Simulation summary

At the r2SCAN level, a B_O center in cubic lanthanum sesquioxide shows a distance from the B atom to its nearest neighbour, O (charge +5) of 1.38 Å, a displacement of the B atom from the lattice site (charge +5) of 3.02 Å, a distance from the B atom to its nearest neighbour, O (charge +4) of 1.39 Å, a displacement of the B atom from the lattice site (charge +4) of 3.13 Å, a distance from the B atom to its nearest neighbour, O (charge +3) of 1.38 Å and a displacement of the B atom from the lattice site (charge +3) of 2.44 Å.